InGaZnO₄ in the amorphous state, O atom (bonded to 2 In and 2 Zn; 2.77 Å from the defect) at interstitial H (charge -1; as H on metal; nearest metals Zn at 1.6 Å, Ga at 1.9 Å, Zn at 2.7 Å, Zn at 3.0 Å and Zn at 3.6 Å) | r2SCAN (remark: such values missed their lab check; a learned potential made the glass; usually not the lowest form at this charge) | oxygen-17 quadrupolar coupling C_Q -2.46 MHz | quadrupolar asymmetry parameter η_Q 0.41